First-principles data

Formula; Symmetry; System; Functional; Remark; Result
Ga₂Ir₂Fe₂TiZr; #115; -; DFT-PBEsol; -; DOS within ~0.2 eV of E_F 0.189 states/eV per atom
Cu2ZnGeSTe3; Cm; -1.2% biaxial strain in the (001) plane; DFT-PBEsol; -; cell volume per atom 24.1 A^3/atom
NbTaAsO₇F; #38; keeping the TaNbSbO₇F lattice; DFT (r2SCAN); -; DOS within ~0.4 eV of E_F 0.192 states/eV per atom
AlPSe; #11; -; HSE06+D3; -; theoretical energy gap 1.57 eV
Sn₅CdO₆; -; ultrathin sheet; r2SCAN+rVV10; doubtful; VBM depth below vacuum 5.04 eV
Cu₃Au₄Ru; #47; -; DFT-PBEsol; -; cell volume per atom 14.6 A^3/atom
InAgIrMg; #111; -; DFT (LDA); -; DOS within ~0.4 eV of E_F 0.363 states/eV per atom
InSO₃H; #2; -; hybrid DFT (HSE06); -; "strong-absorption onset (α = 10 μm⁻¹) 4.911 eV; optical reflectance for 589 nm light 9.730 %; refractive index n (λ = 589 nm) 1.907; k at 589 nm 0.000; refractive index n (λ = 193 nm) 2.271; k at 193 nm 0.522"
Bi₈Te₃; #166; biaxially strained by -1.5% in the (0001) plane; DFT (r2SCAN); -; theoretical energy gap 0.00 eV
C4Cl3CoO4Ge; R3; at 1 GPa; HSE06+D3(BJ); doubtful; hole effective mass m_h* harmonically averaged over directions 7.635 m_0
BiPbSe₂F; #129; keeping the BaBiSe₂F lattice; MS2; -; "strong-absorption onset (α = 10 μm⁻¹) 1.127 eV; optical reflectance for 589 nm light 50.04 %; refractive index n (λ = 589 nm) 2.969; k at 589 nm 2.832; refractive index n (λ = 193 nm) 0.943; k at 193 nm 1.682"
MoRuIrO6; P-3m1; -; hybrid DFT (HSE06); -; magnetization M 0.21 μ_B/atom